Calculated properties

When one triplet O2 molecule in Ga2O3 (amorphous) (at one cell's bottleneck, in a ring of 6 Ga and 6 O atoms, centred 1.56 Å from the nearest atom of the undisturbed glass, closest contact O to O 2.32 Å, at the transition state) is calculated with r²SCAN+rVV10 (remark: a learned potential made the glass; bonds of the glass change; the search can miss sites where the gas takes an electron or reacts), the rigid-host harmonic ω_max of the guest is 1470 cm^-1, the 2nd largest harmonic wavenumber of the guest species with the host immobilized is 320 cm^-1, the guest harm. vib. freq. (3rd highest, glass fixed) is 290 cm^-1, the guest harm. vib. freq. (4th highest, glass fixed) is 190 cm^-1 and the guest harm. vib. freq. (5th highest, glass fixed) is 130 cm^-1.
When one CO2 molecule in GeSe2 (amorphous) (at one cell's bottleneck, centred 2.13 Å from the nearest atom of the undisturbed glass, closest contact O to Se 2.97 Å, at the transition state) is calculated with r²SCAN+rVV10 (remark: a learned potential made the glass), the guest harm. vib. freq. (7th highest, glass fixed) is 110 cm^-1 and the guest harm. vib. freq. (8th highest, glass fixed) is 70 cm^-1.